{"compound": "Zn2RbBO3H2", "space_group": "R32, rhombohedral", "method": "AM05", "minimum optical phonon frequency ω_min at the Γ point (imaginary modes negative) [cm^-1]": 22.74}
{"compound": "zirconium disulfide (ZrS2)", "system": "two-dimensional crystal", "method": "r²SCAN", "minimum optical phonon frequency ω_min at the Γ point (imaginary modes negative) [cm^-1]": 156.7}
{"compound": "Hf3TiO8", "space_group": "Cmmm, orthorhombic", "method": "GGA-PBEsol", "minimum optical phonon frequency ω_min at the Γ point (imaginary modes negative) [cm^-1]": 80.18, "mean clamped-ion dielectric constant": 5.416}
{"compound": "MgKSb", "space_group": "P4/nmm, tetragonal", "system": "(001) in-plane biaxial strain of -4.5%", "method": "DFT-LDA", "minimum optical phonon frequency ω_min at the Γ point (imaginary modes negative) [cm^-1]": 77.20, "mean clamped-ion dielectric constant": 7.845, "directionally averaged long-wavelength refractive index": 2.801}
{"compound": "MgAu2", "space_group": "I4/mmm, tetragonal", "method": "GGA-PBEsol", "minimum optical phonon frequency ω_min at the Γ point (imaginary modes negative) [cm^-1]": 87.56}
{"compound": "ZrHf2S2Se4", "system": "two-dimensional crystal, +0.75% in-plane uniaxial strain perpendicular to the shortest lattice vector", "method": "GGA-PBEsol", "minimum optical phonon frequency ω_min at the Γ point (imaginary modes negative) [cm^-1]": 50.25}
{"compound": "aluminum phosphide (AlP)", "space_group": "P63/mmc, hexagonal", "method": "GFN1-xTB (tight binding)", "remark": "doubtful: it relaxed to a cell whose proportions differ from the given one's by over 8%", "minimum optical phonon frequency ω_min at the Γ point (imaginary modes negative) [cm^-1]": -105.1}
{"compound": "InCuNF", "space_group": "P3m1, trigonal", "method": "PET-MAD-S 1.6 (machine-learned potential)", "minimum optical phonon frequency ω_min at the Γ point (imaginary modes negative) [cm^-1]": -108.6}